Computed values

Formula; Space group; Theory; net magnetization [μ_B/atom]
lead palladium oxide (PbPdO2); Imma; DFT-HSE06; 0.0